DFT results

We ran r²SCAN on Ca2Au4Ga3Sn in P-4m2 and found that its ΔH<sub>f</sub> is -0.57 eV per atom. When HfZrInC in P-3m1 is calculated with r²SCAN, the ΔH<sub>f</sub> is -0.82 eV per atom. When NiGa in C2/m is calculated with r²SCAN, the ΔH<sub>f</sub> is -0.39 eV per atom. In experiments on NiGa (B2, Pm-3m), the formation enthalpy is -91 kJ/mol. We ran r²SCAN+rVV10 on Na<sub>3</sub>Pm<sub>2</sub>YSe<sub>6</sub> in C2/m and found that its ΔH<sub>f</sub> is -1.98 eV per atom. When Y<sub>4</sub>Sb<sub>3</sub>Se in Cmmm is calculated with r²SCAN+rVV10, the ΔH<sub>f</sub> is -1.58 eV per atom. When PbSeBr<sub>6</sub> in R-3 is calculated with r²SCAN+rVV10, the ΔH<sub>f</sub> is -0.42 eV per atom. When Rb<sub>6</sub>AgCl<sub>5</sub> in C2/m is calculated with r²SCAN+rVV10, the ΔH<sub>f</sub> is -1.84 eV per atom. When La<sub>4</sub>Ir<sub>2</sub>Ge in I-42d is calculated with r²SCAN, the ΔH<sub>f</sub> is -0.77 eV per atom.